Computed values

1. hexagonal La2O3 in P-3m1, vanadium (V, which isn't a vacancy) on La's site, charge +1, spin 1/2, about Cs symmetry, nucleus: La with 7 O at 2.33 to 2.72 Å, 3.4 Å from the atom with the most spin, mean of 2 alike: r2SCAN on HSE06 geometries (remark: hardly checked against measurements for such a metal; the isotropic part lacks core polarization) isotropic hyperfine constant a<sub>iso</sub> of ¹³⁹La 4.66 MHz, ¹³⁹La dipolar hyperfine term A<sub>dip</sub> (A∥ = A<sub>iso</sub> + 2A_dip) 0.35 MHz
2. amorphous SiO<sub>2</sub> with an OH coverage of 4.1 nm⁻², etch step (*O)3SiF + HF(g) + HF(g) → (*O)2SiF2 + *OH + HF(g) (HF breaking the Si-O back bond, with a second HF as the proton's relay), at a site where one Si atom starts bonded to F at 1.59, O at 1.60, O at 1.62, O at 1.63 Å, 1.45 nm² cell: ωB97M-V//r2SCAN+rVV10 with a CCSD(T) cluster correction (remark: not checked against measurements; a better way to the gas may need less; one patch of a glass that a learned potential made; one site of one small amorphous model; the reference surface relaxed to a lower form; the surface is metastable, as it has a lower form) reaction energy of the product desorption step 0.37 eV
3. otherwise uncovered (110) surface of InP, reaction In(CH3)2* → InCH3* + CH3* (decomposition of an adsorbed fragment; the group's CH3 moves to a surface In atom that is bonded to its site, and its In atom bonds to a surface In atom that is bonded to its site) at two bonded surface atoms (In-CH3 and P-In(CH3)2), 1.47 nm² cell: transition-state theory on HSE06-D3(BJ)//r2SCAN+rVV10 (remark: r2SCAN+rVV10 missed its lab check on barriers; the surface rearranged as it relaxed) lg(k/s⁻¹), path start → TS, at 400 °C 8.4, lg(k/s⁻¹), path start → TS, at 550 °C 9.3, lg(k/s⁻¹), path start → TS, at 700 °C 9.8
4. Si(111):Br (1 Br per top Si), etch step (*Si)3SiBr + HF(g) → (*Si)2SiBrF + *SiH (HF breaking the Si-Si back bond), 1.15 nm² cell: r2SCAN+rVV10 (remark: its k-points omit Γ, so the gap may be too wide) vacuum-referenced highest occupied eigenvalue of the slab prior to the step -5.68 eV, vacuum-referenced lowest unoccupied eigenvalue of the slab prior to the step -4.40 eV
5. Ni(CH<sub>2</sub>CHCH<sub>2</sub>)<sub>2</sub> on Al/Ni-terminated NiAl(110) with 2.1 preadsorbed CH<sub>3</sub>CH(CH<sub>2</sub>)CH<sub>3</sub> per nm², 0.94 nm² cell: rev-vdW-DF2 net charge of the adsorbed species by Bader analysis -1.18 e, work function change upon adsorption, ΔΦ -0.79 eV, top harmonic vibrational frequency of the adsorbed species 3124 1/cm
6. initially bare α-Al2O3(0001), after replacing 2.9 O per nm² by 2 Cl each, reaction O(surface) + Cl2(g) → 2 Cl(surface) + 1/2 O2(g), 1.37 nm² cell: r2SCAN+rVV10 (remark: not checked against measurements; a rebuilt layer, which a real surface needn't reach) cumulative average reaction energy up to this coverage, starting from zero -1.12 eV
7. N_O near the a-Al<sub>2</sub>O<sub>3</sub>/a-In<sub>3</sub>GaZn<sub>2</sub>O<sub>8</sub> interface, 6.9 Å into the amorphous In3GaZn2O8 from interface 1, at a site bonded to 1 Ga + 1 In + 2 Zn: hybrid DFT (HSE06) (remark: one site in one model) M<sub>tot</sub> (spin) for charge state 0 1 Bohr magnetons, closest-neighbor bond length of the N atom, to Ga, charge state 0 1.962 Å, IAO partial charge on N (charge state 0) -0.94 e, peak single-atom spin from Hirshfeld population analysis, on N, in the 0 charge state 0.66 Bohr magnetons
8. bixbyite Y<sub>2</sub>O<sub>3</sub>, Al–Si defect pair (Al<sub>Y</sub>–Si<sub>Y</sub>), charge 0, spin 1/2, on the Y site with 6 O at a mean 2.28 Å and the Y site with 6 O at a mean 2.28 Å, about C1 symmetry, nucleus: Al with 5 O at 1.84 to 2.08 Å, part of the defect, 5.55 Å from the atom with the most spin: hybrid DFT (HSE06) (remark: this charge is never the stable one) atomic spin population (Voronoi partitioning) 0.000 electrons